Computed values

(010) β-Ga<sub>2</sub>O<sub>3</sub> hydroxylated to 5.8 bridging and 5.8 terminal OH/nm², Ga atom (in C2H6GaO3; bonded to O and C, and to 2 O of the surface) of the adsorbed product of the step O-GaMe2* + O3 → O-GaMe(OOOMe)* (earlier: GaMe3 binds at O-H and loses Me as CH4), coverage 0.73 per nm² by PBEsol ΔSCF on r2SCAN+rVV10 geometries (remark: its lab check passed, but had no case like this; its calibration, in a metal, may not carry over; the product may have lower forms) => E<sub>B</sub>(Ga 2p3/2) (adsorbate-free surface E<sub>vac</sub> = 0, calibrated to one experimental line) 1122.73 eV